Compound & Case & Method & Remark & Vertical ionization energy from occupied level 2 (counted from the HOMO, degenerate levels as one) [eV] & Vertical ionization energy from occupied level 3 (counted from the HOMO, degenerate levels as one) [eV] & Vertical ionization energy from occupied level 4 (counted from the HOMO, degenerate levels as one) [eV] & Vertical ionization energy from occupied level 5 (counted from the HOMO, degenerate levels as one) [eV] & Vertical ionization energy from occupied level 6 (counted from the HOMO, degenerate levels as one) [eV] & Vertical ionization energy from occupied level 7 (counted from the HOMO, degenerate levels as one) [eV] \\
\hline
gaseous AlH2(NCO) & name: dihydrido(isocyanato)aluminium & G0W0@ωB97X-D3(BJ)//ωB97X-D3(BJ) & not checked against measurements & 11.6 & 12.3 & 13.9 & 15.9 & 17.1 & 18.7 \\
gaseous AlCl2(NHtBu) & name: (tert-butylamido)dichloroaluminium & G0W0@ωB97X-D3(BJ)//ωB97X-D3(BJ) & not checked against measurements & 11.7 & 11.8 & 12.0 & 12.4 & 13.0 & 13.4 \\